[HSE06 on r2SCAN+rVV10 geometries] lutetium-doped GaN, hexagonal BN-like polymorph with planarity enforced, 33.3% cation-site doping, on a wurtzite-phase (0001) template at +3% epitaxial strain, single quasirandom Ga₃₂Lu₁₆N₄₈ supercell (remark: not checked against measurements): ΔEv (Ev minus that of the wurtzite film, anion-referenced) = 0.59 eV, conduction band minimum relative to that of the wurtzite film, aligned at the anions = 0.21 eV